Calculated properties

Compound	Symmetry	Case	Theory	Result	experimental value
triclinic Cr₈O₂₁	P1̄, no. 2	-	r2SCAN+U	density 3.08 g/cm³; energy above competing phases 38 meV/atom	-
rhombohedral Sr₇Zr(BO₃)₆	R3̄, no. 148	-	DFT (r2SCAN)	density 4.11 g/cm³; energy above competing phases -1 meV/atom; cohesive energy 6.45 eV/atom	-
quartz-type GaAsO₄	-	-	DFT (r2SCAN)	density 4.20 g/cm³; energy above competing phases -60 meV/atom; cohesive energy 4.50 eV/atom	density = 4.2 g/cm³ (hexagonal)
tetragonal ThRh₂Si₂	I4/mmm, no. 139	-	DFT (r2SCAN)	density 9.62 g/cm³; energy above competing phases -62 meV/atom; cohesive energy 6.37 eV/atom; states at Fermi level 0.54 per eV per atom	-
orthorhombic Li₂MgZrO₄	Imm2, no. 44	-	r2SCAN+rVV10	density 4.09 g/cm³; energy above competing phases 15 meV/atom; cohesive energy 5.79 eV/atom	-
KGdZnTe3	Cmcm	-	DFT (r2SCAN)	density 5.24 g/cm³; energy above competing phases 16 meV/atom; cohesive energy 3.47 eV/atom	-
triclinic ErBi₁₇Sc₆O₃₆	P1, no. 1	NM calculation	r2SCANh	density 7.96 g/cm³	-
Mn₂GaC MAX phase	P6₃/mmc, no. 194	-	r2SCAN+rVV10	density 7.11 g/cm³; energy above competing phases -30 meV/atom; cohesive energy 4.62 eV/atom; states at Fermi level 0.37 per eV per atom	density = 6.96 g/cm³ (theoretical density from lattice parameters)
orthorhombic Ho₃TaO₇	C222₁, no. 20	-	DFT (r2SCAN)	density 9.06 g/cm³; energy above competing phases -6 meV/atom	-
monoclinic Mn₅Ga	C2/m, no. 12	-	DFT (r2SCAN)	density 6.52 g/cm³; energy above competing phases 22 meV/atom; cohesive energy 3.26 eV/atom; states at Fermi level 0.63 per eV per atom	-
tetragonal Sc₂GeS	I4₁/amd, no. 141	-	r2SCAN+rVV10	density 4.20 g/cm³; energy above competing phases 7 meV/atom; cohesive energy 5.46 eV/atom; states at Fermi level 0.16 per eV per atom	-
orthorhombic Pb₄TeCl₆	Imm2, no. 44	-	r2SCAN+rVV10	density 6.43 g/cm³; energy above competing phases 36 meV/atom; cohesive energy 3.32 eV/atom	-
ZrNiSi	Pnma	-	r2SCAN+rVV10	density 6.68 g/cm³; energy above competing phases -35 meV/atom; cohesive energy 6.18 eV/atom; states at Fermi level 0.16 per eV per atom	-
W5InB18	P3m1	-	DFT (r2SCAN)	density 8.90 g/cm³; energy above competing phases 178 meV/atom; cohesive energy 6.49 eV/atom; states at Fermi level 0.13 per eV per atom	-
triclinic Sr₂FeN₂	P1̄, no. 2	-	DFT (r2SCAN)	density 4.65 g/cm³; energy above competing phases 12 meV/atom; cohesive energy 4.31 eV/atom	-
orthorhombic CuMnVO₄	Cmcm, no. 63	-	r2SCAN+U	density 4.76 g/cm³; energy above competing phases 9 meV/atom	-